DFT results

According to HSE, CuRbCsBr4 (P21/m, no. 11) has a calculated band gap of 1.56 eV. At the HSE level, NpU2Tl3Se6 (C2/m, no. 12) shows a calculated band gap of 1.01 eV.